- ZrMg<sub>2</sub>Sc<sub>2</sub> (space group I4/mmm, no. 139): r2SCAN bulk modulus 56 GPa
- InVF3 (space group C2/m): r²SCAN+U+rVV10 bulk modulus 23 GPa
- pentacopper silicide (space group P-62m, no. 189): r2SCAN bulk modulus 167 GPa
- AuCu<sub>4</sub> (space group I4/m, no. 87): r2SCAN bulk modulus 161 GPa